Calculated properties

| Compound | Symmetry | System | Method | Remark | Result |
|---|---|---|---|---|---|
| Ge(001)-(2×1):H | - | reaction H* + H* → H2(g) (recombinative desorption) with one atom from each of two neighbouring top atoms that aren't dimerised (GeH-H and GeH-H), surface cell area 2.56 nm² | transition-state theory on RPBE//r2SCAN+rVV10 | r2SCAN+rVV10 missed its lab check on barriers; a lower path may exist | log10 of the rate constant of crossing the barrier in s⁻¹ (300 °C) -0.4; log10 of the rate constant of crossing the barrier in s⁻¹ (400 °C) 2.0; log10 of the rate constant of crossing the barrier in s⁻¹ (500 °C) 3.7 |
| OH on Se's site in free-standing monolayer InSe | - | - | hybrid DFT (HSE06) | such values missed their lab check | transition level above valence band (+1/0) 1.64 eV; transition level below conduction band (+1/0) 0.63 eV; transition level relative to the vacuum level (+1/0) -4.80 eV; transition level above valence band (0/-1) 1.95 eV; transition level below conduction band (0/-1) 0.32 eV; transition level relative to the vacuum level (0/-1) -4.49 eV |
| polar orthorhombic (Pca21) Hf0.5Zr0.5O2 with Tb on 12.5% of the cation sites and compensating vacancies on 3.12% of the O sites | - | stress-free, one quasi-random Hf14Zr14Tb4O62 cell, single domain, axis 1 the long one and 3 along the polarization as counted from fluorite | DFT (PBEsol) | not checked against measurements; functionals disagree widely | piezoelectric constant e33 -0.68 C/m² |
| IrSi (iridium monosilicide) | Pnma, #62 | O atoms dispersed at random in the lattice interstices, 12.0 defects per 100 lattice sites, static lattice, directionally averaged | LDA + Kubo-Greenwood on PBEsol geometries | not checked against measurements; the true value may be far higher, owing to localization; part may come from the host's own distortion; a cell changed shape, which a film might not allow | residual resistivity 417 μΩ cm; residual resistivity per defect concentration 35 μΩ cm per % of sites |